HSE06 run on La2O2(O2) (space group Immm) finished: theoretical E_g (direct) = 4.51 eV, theoretical band-gap energy (incl. SOC) = 4.52 eV